gas-phase silyl group transfer between PtCl2(CO)2 and SiHCl3 producing Pt(SiCl3)Cl(CO)2 and HCl | ωB97X-D3(BJ) | Pt-Cl distance (reacting bond in the first reactant): 2.28 Å | Pt-Cl Mayer bond order (reacting bond in the first reactant): 0.81 | Hirshfeld charge on the Pt in the first reactant: 0.33 e | H-Si distance (reacting bond in the second reactant): 1.47 Å | H-Si Mayer bond order (reacting bond in the second reactant): 0.94